First-principles data

r²SCAN+rVV10 run on In3Tl2KCl6 [C2/m] finished: distance to the next valence band = 0.21 eV
r2SCAN meta-GGA run on AlCaNaSi2O7 [Cmm2] finished: energy above hull = 5 meV/atom, cohesive energy = 6.09 eV/atom, density = 2.92 g/cm³; vs measured: AlCaNaSi2O7 (melilite, P-421m): density = 2.912 g/cm³ (X-ray)
r2SCAN meta-GGA run on Al3PdRh2Hf3 [P-62m] finished: bulk modulus = 162 GPa
r2SCAN meta-GGA run on Ga3Fr2 [I4/mmm] finished: nearest neighbours (Ga–Ga) = 2.57 Å, nearest neighbours (Fr–Fr) = 3.80 Å, nearest neighbours (Fr–Ga) = 3.88 Å
r²SCAN+rVV10 run on ZnAgKBr4 [P2_1/m] finished: volume = 28.8 Å³/atom
r2SCAN meta-GGA run on Ga2AuCuS4 [I-4] finished: energy above hull = 60 meV/atom, cohesive energy = 3.67 eV/atom, density = 5.53 g/cm³, formation energy with spin-orbit coupling = -0.569 eV/atom
r2SCAN meta-GGA run on Al5NbTi2 [I4/mmm] finished: interband ε2 (3 eV) = 15, interband ε2 (5 eV) = 12
r²SCAN+rVV10 run on PuCsGeS4 [P-1] finished: hole mass (at 7° from the normal to the ac plane) = 16 m_e
r2SCAN meta-GGA run on In3Au7 [P-3c1] finished: reflectance (450 nm) = 72 %, reflectance (550 nm) = 73 %, reflectance (633 nm) = 73 %, reflectance (650 nm) = 73 %
r2SCAN meta-GGA run on Na3SbS3 [P213], 121Sb Mössbauer spectrum finished: isomer shift against InSb (Sb) = -3.31 mm/s, quadrupole coupling (Sb) = 10.80 mm/s, field gradient Vzz (Sb) = -24.6 ×10²¹ V/m², field gradient's asymmetry (Sb) = 0.00
r²SCAN+U run on manganese metasilicate (MnSiO3) [I4_1/a] finished: elastic constant (C11) = 278 GPa, elastic constant (C12) = 119 GPa, elastic constant (C13) = 107 GPa, elastic constant (C33) = 282 GPa, elastic constant (C44) = 66.5 GPa, elastic constant (C66) = 74.4 GPa
r2SCAN meta-GGA run on Pd2Ni2Ti2ZrAs4 [Pm] finished: shear modulus = 62.5 GPa, Young's modulus = 163 GPa, Poisson ratio = 0.31, density = 7.69 g/cm³, hydrostatic bulk modulus = 141 GPa, universal anisotropy index = 0.17